DFT results

clean rutile SnO2 (110) surface, ordered monolayer of the carboxylic acid C7HF5O2 (R-COOH → RCOO* + H*, R = pentafluorophenyl, H* on a surface anion), packing density 3.11 molecules/nm², 2 per supercell by rev-vdW-DF2 (remark: sensitive to the slab's thickness) => mean number of bonds to the surface 1.5 per molecule, mean bond length from the molecule's O to the surface's Sn 2.17 Å
pristine TiN(100), ordered monolayer of the phosphonic acid C7H9O3P (R-PO(OH)2 → RPO3H* + ½ H2, R = benzyl), packing density 4.48 molecules/nm², 2 per supercell by rev-vdW-DF2 => mean number of bonds to the surface 2 per molecule, mean bond length from the molecule's O to the surface's Ti 2.07 Å